[HISS] hP12-WB2 [P63/mmc], V substituting for W, 1 in 16: electronic density of states near the Fermi level (within about 0.4 eV) = 0.205 states/eV per atom